Simulation summary

Calculations on NbW3Se8 (No. 44) (+1% equibiaxial strain in (010)) with PBE+D3(BJ) (remark: doubtful) yield a density of states within about 0.4 eV of the Fermi energy of 0.261 states/eV per atom. With PW91, we obtain for Sn3C2Ge (Cmc21) a density of states within about 0.4 eV of the Fermi energy of 0.277 states/eV per atom. With r2SCAN+D3(BJ), we obtain for K4Ga4SSe7 (P3m1) a density of states within about 0.4 eV of the Fermi energy of 0.924 states/eV per atom. Calculations on cobalt(II) sulfide (No. 194) with PBEsol yield a density of states within about 0.4 eV of the Fermi energy of 0.943 states/eV per atom. Calculations on IrAl5 (R-3c) (-0.8% biaxial strain in the (0001) plane) with PBE yield a density of states within about 0.4 eV of the Fermi energy of 0.396 states/eV per atom. With PBEsol, we obtain for Co3Ag (I4/mmm) (no spin) a density of states within about 0.4 eV of the Fermi energy of 2.443 states/eV per atom. With LDA (VWN), we obtain for Cr2MnSb3 (P-3m1) (+1% biaxial strain in the (0001) plane) a density of states within about 0.4 eV of the Fermi energy of 0.737 states/eV per atom, an electron spin polarization in an energy window around E_F of 3.99 % and a largest single-site spin moment (m_max) of 2.724 Bohr magnetons. With PBEsol, we obtain for CaMn2P2 (P-3m1) (no spin) a density of states within about 0.4 eV of the Fermi energy of 1.123 states/eV per atom and an energy difference ΔE with respect to the ferromagnetically initialised state of 95.67 meV per Mn atom. Calculations on Pb2SnNb3O9 (No. 164) with LAK yield a density of states within about 0.4 eV of the Fermi energy of 0.357 states/eV per atom. With LDA, we obtain for lautite (CuAsS) (Pnma) (+2% biaxial strain in the (001) plane, other dimensions held) a density of states within about 0.4 eV of the Fermi energy of 0.113 states/eV per atom, an energy difference ΔE with respect to the unstrained lattice of 8.058 meV per atom and a mean biaxial stress (tension positive) of 3.467 GPa. With PBEsol, we obtain for gamma-cobalt orthosilicate (+2.4% equibiaxial strain in (110)) a density of states within about 0.4 eV of the Fermi energy of 0.567 states/eV per atom, an electron spin polarization in an energy window around E_F of -99.30 %, a largest single-site spin moment (m_max) of 2.544 Bohr magnetons and a mean biaxial stress (tension positive) of 7.751 GPa. When unstrained Co2SiO4 (Pnma) is measured, the ordered moment is 3.87 μB (single crystal, for Co, 2.5 K, Co1 (4a) site, neutron diffraction). Calculations on BaHfCr2O7 (No. 74) with PBEsol yield a density of states within about 0.4 eV of the Fermi energy of 0.273 states/eV per atom, an electron spin polarization in an energy window around E_F of 90.74 % and a largest single-site spin moment (m_max) of 1.809 Bohr magnetons. With PBE, we obtain for NaLiVO2 (No. 8) (-0.75% strain applied along the [010] axis) a density of states within about 0.4 eV of the Fermi energy of 0.436 states/eV per atom, a largest single-site spin moment (m_max) of 1.775 Bohr magnetons, an energy difference ΔE with respect to the unstrained lattice of 0.426 meV per atom and a uniaxial tensile stress (negative in compression) of -1.268 GPa. Calculations on ScRh6C2S2 (No. 6) with PBE yield a density of states within about 0.4 eV of the Fermi energy of 0.618 states/eV per atom. Calculations on SnZrNb2S8 (No. 156) (+0.8% equibiaxial strain in (0001)) with r2SCAN+D3(BJ)+SOC yield a density of states within about 0.4 eV of the Fermi energy of 0.344 states/eV per atom. Calculations on Fe3NiB4 (No. 31) (+2.25% equibiaxial strain in (100)) with PBE yield a density of states within about 0.4 eV of the Fermi energy of 0.622 states/eV per atom, an electron spin polarization in an energy window around E_F of -45.64 % and a largest single-site spin moment (m_max) of 1.266 Bohr magnetons. Calculations on Bi3TiAl2O9 (No. 123) with SCAN (remark: doubtful) yield a density of states within about 0.4 eV of the Fermi energy of 0.179 states/eV per atom. Calculations on Nb3VO8 (No. 21) with r²SCAN yield a density of states within about 0.4 eV of the Fermi energy of 0.252 states/eV per atom, an electron spin polarization in an energy window around E_F of -30.26 % and a largest single-site spin moment (m_max) of 1.445 Bohr magnetons. Calculations on Re2MoO9 (No. 65) with PBEsol (remark: doubtful) yield a density of states within about 0.4 eV of the Fermi energy of 0.286 states/eV per atom. Calculations on La-123 (No. 47) (+2% strain applied along the [001] axis) with PBE+D3(BJ) (remark: doubtful) yield a density of states within about 0.4 eV of the Fermi energy of 0.346 states/eV per atom. With LDA, we obtain for HfTiOs2As2 (No. 38) (+1% equibiaxial strain in (100)) (remark: doubtful: the average over energy may be far from the value at the Fermi level itself, and can even change the other way) a density of states within about 0.4 eV of the Fermi energy of 0.595 states/eV per atom. With TPSS, we obtain for MnTi2O4 (Fd-3m) (+0.5% uniaxial strain along [110]) a density of states within about 0.4 eV of the Fermi energy of 0.499 states/eV per atom, an electron spin polarization in an energy window around E_F of -48.66 % and a largest single-site spin moment (m_max) of 4.171 Bohr magnetons. Calculations on La3Mo2N3O4 (No. 119) with r²SCAN yield a density of states within about 0.4 eV of the Fermi energy of 0.254 states/eV per atom. Calculations on Fe2Co21B6 (No. 225) with rSCAN yield a density of states within about 0.4 eV of the Fermi energy of 0.923 states/eV per atom, an electron spin polarization in an energy window around E_F of -60.03 % and a largest single-site spin moment (m_max) of 3.096 Bohr magnetons. Calculations on TaSi7C8 (No. 160) with LAK yield a density of states within about 0.4 eV of the Fermi energy of 0.122 states/eV per atom. With LDA, we obtain for SbGa2N3 (No. 156) a density of states within about 0.4 eV of the Fermi energy of 0.186 states/eV per atom. With PBEsol, we obtain for Ge5Sn (No. 10) (-1.2% equibiaxial strain in (001)) a density of states within about 0.4 eV of the Fermi energy of 0.079 states/eV per atom, an energy difference ΔE with respect to the unstrained lattice of 3.381 meV per atom and a mean biaxial stress (tension positive) of -1.713 GPa. Calculations on Ta3Nb4N7 (No. 139) (I4/mmm atomic arrangement with 19% mixed pairs) with PBE yield a density of states within about 0.4 eV of the Fermi energy of 0.459 states/eV per atom and a total energy minus that of the I4/mmm configuration in which 57% of pairs are unlike of 14.03 meV per atom. With r²SCAN, we obtain for W2Mo5N7 (No. 187) (+3% equibiaxial strain in (0001)) a density of states within about 0.4 eV of the Fermi energy of 0.598 states/eV per atom, an energy difference ΔE with respect to the unstrained lattice of 37.56 meV per atom and a mean biaxial stress (tension positive) of 18.73 GPa. With WC, we obtain for Co3S4 (Fd-3m) a density of states within about 0.4 eV of the Fermi energy of 0.673 states/eV per atom. Calculations on Ta2Nb2V3N7 (No. 12) with PBEsol yield a density of states within about 0.4 eV of the Fermi energy of 0.567 states/eV per atom. Calculations on Ta3W3C5 (No. 8) with PBE yield a density of states within about 0.4 eV of the Fermi energy of 0.389 states/eV per atom.